Computed values

cubic indium oxide, Os dopant on an In site, charge +1, spin 1, on the In site with 6 O at a mean 2.18 Å, about Ci symmetry, nucleus: In with 6 O at 2.12 to 2.22 Å, 3.83 Å from the atom with the most spin, mean of 4 alike by r²SCAN on HSE06 geometries → quadrupole coupling eQVzz/h of ¹¹⁵In -118 MHz, net spin on the atom (in its Voronoi cell) 0.001 electrons